{"formula": "Ta4NiAl11", "sg": "#21", "xc": "SevenNet-0 (machine-learned potential)", "wavenumber of the lowest-lying optical phonon at the Brillouin zone centre (negative if imaginary) [cm^-1]": 10.69}
{"formula": "hcp Au", "sg": "#194", "case": "+5.4% shear deformation between [1-100] and [0001]", "xc": "EAM (force field)", "wavenumber of the lowest-lying optical phonon at the Brillouin zone centre (negative if imaginary) [cm^-1]": 46.92}
{"formula": "ZrWTe8", "sg": "#89", "xc": "DFT-PBE", "wavenumber of the lowest-lying optical phonon at the Brillouin zone centre (negative if imaginary) [cm^-1]": 54.76}
{"formula": "Na3Hg", "sg": "#225", "xc": "DFT-r2SCAN", "wavenumber of the lowest-lying optical phonon at the Brillouin zone centre (negative if imaginary) [cm^-1]": 63.26}